Compound & Symmetry & Method & Result \\
\hline
PuSeS & P21/c & DFT-r2SCAN & sizes of spin moments (with spin-orbit coupling, Pu) 4.62 μB; net spin moment (with spin-orbit coupling) 4.89 μB per formula unit \\
AuSc₂Si & Amm2 & DFT-r2SCAN & reflectance (450 nm) 41 %; reflectance (550 nm) 55 %; reflectance (633 nm) 52 %; reflectance (650 nm) 51 % \\
Ba4PdBi8 & Pmm2 & r2SCAN+rVV10 & field gradient Vzz (Pd) -0.85 ×10²¹ V/m²; field gradient's asymmetry (Pd) 0.85; quadrupole coupling size (Pd) 13.6 MHz; highest NQR line (Pd) 3.69 MHz \\
Y₈CAs₃S₃ & R3̄m & DFT-r2SCAN & band centre from the Fermi level (filled shells, As 4p) -3.10 eV; electrons per atom (filled shells, S 3p) 4.7; band centre from the Fermi level (filled shells, S 3p) -5.18 eV \\
Ni₂HfSi₂ & P4/nmm & DFT-r2SCAN & nearest neighbours (Ni–Si) 2.21 Å; nearest neighbours (Hf–Si) 2.81 Å \\
La2MgAg & P4/mmm & DFT-r2SCAN & quadrupole coupling size (Mg) 1.57 MHz; highest NQR line (Mg) 0.472 MHz; field gradient Vzz (Ag) 3.49 ×10²¹ V/m²; field gradient's asymmetry (Ag) 0.00 \\
V₂MgSr₃O₉ & P3̄m1 & DFT-r2SCAN & energy of formation -3.0 eV per atom \\
RhScNd₂O₆ & P2₁/c & DFT-r2SCAN & hole mass (along b) 3.7 m_e; hole mass (at 6° from the normal to the ab plane) 3.9 m_e; hole mass (at 6° from a) 4.3 m_e \\
MoRu4Ga3 & I4/mmm & DFT-r2SCAN & colour CIELAB (L*) 79; colour CIELAB (a*) -2; colour CIELAB (b*) -2; colour CIELAB (C*) 3 \\
BiPd & Cmc2₁ & DFT-r2SCAN & mean Bader basin volume (Pd) 18.9 Å³; mean Bader basin volume (Bi) 24.0 Å³ \\
LaI2Cl & Cmcm & r2SCAN+rVV10 & electron mass within layers 2.9 m_e; electron density of states mass 2.5 m_e; effective density of conduction states at 300 K 1e+20 per cm³; distance to the next conduction band 0.00 eV; hole mass 1.8 m_e; hole mass within layers 1.4 m_e \\
GaAu₄Cu₃ & Cmmm & DFT-r2SCAN & colour CIELAB (L*) 85; colour CIELAB (a*) 2; colour CIELAB (b*) 3; colour CIELAB (C*) 4 \\
Pt₉LaSr₂ & R3̄m & DFT-r2SCAN & calculated band gap with spin-orbit coupling 0.00 eV \\
CeLiRbBr₆ & P3̄1c & r2SCAN+rVV10 & distance to the next valence band 0.00 eV \\
Ru₂YGeSi & I4mm & DFT-r2SCAN & field gradient Vzz (Y) -9.41 ×10²¹ V/m²; field gradient's asymmetry (Y) 0.00; field gradient Vzz (Ru) 5.49 ×10²¹ V/m²; field gradient's asymmetry (Ru) 0.42; quadrupole coupling size (Ru) 61.1 MHz; highest NQR line (Ru) 17.7 MHz \\
IrCuIn4 & I4/mcm & DFT-r2SCAN & states at the Fermi level 0.48 per eV per atom \\
Cr₃V₉B₈ & P2/m & DFT-r2SCAN & net moment 0.0 μB per atom \\
IrCdNa₂F₈ & Cmmm & DFT-r2SCAN & energy above hull 57 meV/atom; cohesive energy 3.78 eV/atom; density 4.86 g/cm³; formation energy with spin-orbit coupling -2.354 eV/atom \\
RbNaReBr6 & P-31c & r2SCAN+rVV10 & field gradient Vzz (Br) 34.0 ×10²¹ V/m²; field gradient's asymmetry (Br) 0.10; quadrupole coupling size (Br) 254 MHz; highest NQR line (Br) 127 MHz \\
ordered Rb₀.₅K₀.₅NaTe & P4mm & r2SCAN+rVV10 & field gradient Vzz (Rb) 1.59 ×10²¹ V/m²; field gradient's asymmetry (Rb) 0.00; quadrupole coupling size (Rb) 5.14 MHz; highest NQR line (Rb) 2.57 MHz; field gradient Vzz (K) 0.46 ×10²¹ V/m²; field gradient's asymmetry (K) 0.00 \\
InCuBa₄S₆ & P2₁/c & r2SCAN+rVV10 & elastic constant (C46) 2.0 GPa \\
WScO₄ & Cmmm & r2SCAN+U & net moment 0.0 μB per atom \\
C₁₅H₁₄INO & P2₁ & r2SCAN+rVV10 shifted to the HSE06 gap & onset of direct absorption at 1 per μm 3.51 eV; calculated onset above band gap 0.02 eV; onset of direct absorption at 10 per μm 3.56 eV; direct absorption at 589 nm 0.00 per μm; efficiency of an ideal solar cell 0.5 μm thick by direct absorption 1.2 % \\
ZnGa6Sn & P4/mmm & DFT-r2SCAN & interband ε2 (3 eV) 5.2; interband ε2 (5 eV) 1.0 \\